| crystal | symmetry | theory | energy of mixing from C and Si in the P63/mmc structure [meV/atom] |
|---|---|---|---|
| Si5C3 | P3m1 | MACE-MPA-0 (machine-learned potential) | 55.82 |